Task: estimate the r²SCAN+rVV10 result for La2Si2O7(001)/CdCN2(01-12).
Answer: work of separation per unit area 0.81 J m⁻², minimum atom–atom distance between film and substrate 2.18 Å and interface dipole 0.30 eV

Task: estimate the r²SCAN+rVV10 with HSE06 band edges result for the Cr(110)/PbWO4(001) interface.
Answer: n-type barrier height 1.11 eV

Task: estimate the r²SCAN result for crystalline Zr3TaN4 deposited on amorphous ZrO2, interfacial oxygen 7 nm⁻² (remark: a learned potential made the glass; this method failed its lab check).
Answer: eWF 4.093 eV

Q: What does r²SCAN+rVV10 give for Sr4As2O(001)/Na2PtO2(010)?
A: The work of separation per unit area is 0.90 J m⁻², the minimum atom–atom distance between film and substrate is 2.52 Å and the interface dipole is 0.31 eV.

Task: estimate the r²SCAN+rVV10 result for AlGa3N4(010) [wurtzite (11-20)]/TaVO5(100).
Answer: work of separation per unit area 0.75 J m⁻², minimum atom–atom distance between film and substrate 1.81 Å and interface dipole -0.76 eV

Q: What does r²SCAN+rVV10 give for P63/mmc Ho(10-10) on C2/c LuNbO4(010)?
A: The minimum atom–atom distance between film and substrate is 2.25 Å and the interface dipole is -0.52 eV.

Q: What does r²SCAN+rVV10 with HSE06 band edges give for MgAl2S4 on WS2 (remark: this method failed a lab check: barrier for holes)?
A: The VBM of WS2 relative to MgAl2S4 is 0.110 eV.

Q: What does r²SCAN+rVV10 with HSE06 band edges give for hexagonal GaN(11-20) covered by NiSi3P4(101)?
A: The VBM of NiSi3P4 relative to GaN is 1.83 eV and the CBM of NiSi3P4 relative to GaN is -0.45 eV.